formula	space group	functional	remark	result
(213̄1) Ta₂Mn₃Al surface	R3̄m, #166	DFT-r2SCAN	-	γ_surf 2.57 J/m²
CrNb6O7	R-3	DFT-r2SCAN	-	rigidity modulus 142 GPa; Young's modulus E 358 GPa
TiV₄W₃	P4̄m2, #115	DFT (LDA)	-	incompressibility 238 GPa
TaVSbTe₆	P3, #143	r2SCAN+rVV10	the magnetic order is undecided	magnetic moment per atom 0.09 μB/atom
LiZr₆TiB₁₆	P6/mmm, #191	DFT-r2SCAN	-	rigidity modulus 223 GPa; Young's modulus E 504 GPa
TiMoBe₄	P6₃/mmc, #194	DFT-r2SCAN	the magnetic order is undecided	maximum magnetic moment on an individual atom 0.41 Bohr magnetons; saturation magnetisation μ_0M_s 0.00 T; absolute DOS spin polarization at EF 0.00 %; E(lowest non-FM order) − E(FM) -2 meV per magnetic atom
SbC₂N₂F₅	Cmcm, #63	HSE06+D3	-	cell volume per atom 16.7 A^3/atom
ZnBeTe₂	P4̄m2, #115	r2SCAN+rVV10	-	crystal density 5.43 g/cm3; energy above the convex hull of competing phases 18 meV per atom; cohesive energy 3.12 eV/atom